Calculated properties

crystal	symmetry	case	method	result
Hf$_{2}$TiTe$_{6}$	C2/m, monoclinic	-	rev-vdW-DF2	computed band gap 0.00 eV
CsMgRhCl$_{6}$	P312, trigonal	-	DFT (PBEsol)	elastic constant C33 26.69 GPa; elastic constant C44 6.52 GPa; Poisson's ratio (Hill average) 0.310; longitudinal speed of sound in a polycrystal 3.227 km/s; transverse speed of sound in a polycrystal 1.692 km/s; elastic Debye temperature 182.9 K
BaCuBSe$_{3}$	C2/m, monoclinic	-	MACE-MPA-0 (machine-learned potential)	bulk modulus 24 GPa
F	R-3m, rhombohedral	pressurized to 3 GPa	PBEsol+D3	lowest optical phonon at the zone centre (negative if imaginary) 58.71 cm⁻¹